compound	space group	case	theory	remark	result
Ga6PSb5	No. 156	silicon-on-antimony substitution (site 4 of 5), 1 out of 15	HSE06	-	calculated energy separation between the highest filled and lowest empty states 0.000 eV
Mo4S5Se3	P3m1	neutral Se-on-S antisite (site 1 of 5), 36-atom cell	LDA	-	calculated energy separation between the highest filled and lowest empty states 0.179 eV
Sc2SrO4	No. 227	cadmium-on-scandium substitution, 1 out of 8	optB88-vdW	doubtful	calculated energy separation between the highest filled and lowest empty states 0.076 eV
PdZrAs	No. 194	-	HSE06	-	calculated energy separation between the highest filled and lowest empty states 0.037 eV
BiLa2SbTe2	No. 115	lead-on-bismuth substitution, 1 out of 4	HSE06	-	calculated energy separation between the highest filled and lowest empty states 0.000 eV
ZnCd5S6	No. 6	neutral cadmium vacancy defect (site 4 of 5), supercell of 24 atoms	DD-RSH-CAM	-	calculated energy separation between the highest filled and lowest empty states 0.000 eV; total magnetization of the cell 2 μ_B; maximum spin magnetic moment on a single atom 0.327 μ_B
Sr4HgSn2	R-3m	Al substituting for Sn, 1 in 8	MS1	-	calculated energy separation between the highest filled and lowest empty states 0.000 eV
HgCd4Te5	No. 8	neutral mercury on the tellurium site (site 5 of 5), supercell of 30 atoms	HLE17	doubtful	calculated energy separation between the highest filled and lowest empty states 0.091 eV
Sb4Te3	No. 166	iron-on-antimony substitution (site 2 of 4), 1 out of 32	HISS	doubtful: the moment doesn't fit the electron count, so bands are partly filled on this k-mesh	calculated energy separation between the highest filled and lowest empty states 0.000 eV; total magnetization of the cell 4.5 μ_B; maximum spin magnetic moment on a single atom 3.649 μ_B
ZrHf3S5Se3	No. 156	neutral sulfur vacancy defect (site 5 of 5), supercell of 36 atoms	r2SCAN+D3(BJ)	doubtful: the moment doesn't fit the electron count, so bands are partly filled on this k-mesh	calculated energy separation between the highest filled and lowest empty states 0.000 eV
epsilon-FeSi	No. 198	sodium-on-iron substitution, 1 out of 16	MS0	-	calculated energy separation between the highest filled and lowest empty states 0.000 eV
GaCd2AgTe4	No. 121	lead-on-gallium substitution, 1 out of 4	SCAN+rVV10	-	calculated energy separation between the highest filled and lowest empty states 0.000 eV